compound, symmetry, system, method, remark, result, experiment
GaAl3P4, P-43m, "Sb on Al's site, an ordered alloy", DD-RSH-CAM, -, (2+/+) CTL above the VBM 1.41 eV; (2+/+) CTL below the CBM 1.05 eV; (+/0) CTL above the VBM 1.81 eV; (+/0) CTL below the CBM 0.65 eV, -
cubic ordered ZnSe₀.₂₅S₀.₇₅, "P4̄3m, cubic", "Ru on the Zn site (Ru_{Zn}), ordered alloy", DD-RSH-CAM, less sure for a partly filled d or f shell, (2+/+) CTL above the VBM 0.67 eV; (2+/+) CTL below the CBM 3.04 eV; (+/0) CTL above the VBM 1.08 eV; (+/0) CTL below the CBM 2.63 eV; (0/−) CTL above the VBM 2.60 eV; (0/−) CTL below the CBM 1.10 eV, -
c-BN, -, "C–S defect pair (C_{B}–S_{N}), global-minimum configuration found for each charge state", DD-r²SCAN, the pair may not be bound; not checked against measurements, (2+/+) CTL above the VBM 4.45 eV; pressure derivative of the (+2/+1) level position above the valence-band maximum 7 meV/GPa; d[E_C − ε(+2/+1)]/dP -3 meV/GPa, -
In3AlAs4, P-43m, "interstitial Ag, an ordered alloy", HSE06 + a hydrogenic model with r²SCAN's band mass, "a lower state may be missing; spin-orbit coupling matters here, and is left out; less sure for a partly filled d or f shell; this method missed its lab check", (+/0) CTL above the VBM 1.04 eV; (+/0) CTL below the CBM 0.00 eV, -
rutile TiO₂, "P4₂/mnm, tetragonal", "Os on the Ti site (Os_{Ti}), net magnetization 1 μB (q = -1), 0 μB (q = -2)", HISS, the spin is unsure; depends on the cell's size; this method missed its lab check, (−/2−) CTL above the VBM 3.87 eV; (−/2−) CTL below the CBM 0.29 eV, -
zinc-blende InP, F-43m, "Cr on In's site, net spin 3 μB at charge 0 and 4 μB at charge -1", r2SCAN, this method missed its lab check, (0/−) CTL above the VBM 0.85 eV; (0/−) CTL below the CBM 0.18 eV, "InP (F-43m): defect level above the valence band 0.96 eV (for Cr, acceptor), defect level below the conduction band 0.4 eV (for Cr, deep acceptor)"
rhombohedral LaAlO₃, "R3̄c, rhombohedral", Bi on the La site (Bi_{La}), HSE06, "spin-orbit coupling matters here, and is left out; r2SCAN misplaces the host's 4f levels; a less sure level; a charge may not be stable; the host's gap may be too narrow", (0/−) CTL above the VBM 4.96 eV; (0/−) CTL below the CBM 0.52 eV; (−/2−) CTL above the VBM 5.17 eV; (−/2−) CTL below the CBM 0.31 eV, -
cubic ordered In₀.₂₅Al₀.₇₅P, "P4̄3m, cubic", "Ta on the In site (Ta_{In}), ordered alloy", DD-RSH-CAM, "spin-orbit coupling matters here, and is left out; less sure for a partly filled d or f shell; a charge may not be stable", (0/−) CTL above the VBM 2.54 eV; (0/−) CTL below the CBM 0.01 eV, -